Compound, Space group, Method, Calculated band gap [eV], measured
cubic ZnO, "F-43m, No. 216", r²SCANh, 2.0, band gap 3.27 eV (zinc blende)
BaRhSF, P4/nmm, DFT (PBE), 0.0, -